According to HISS, a neutral O vacancy (site 1 of 4) in Ag3As2O8 (P-1) (26-atom cell) has a N(E) within ~0.4 eV of EF of 0.203 states/eV per atom.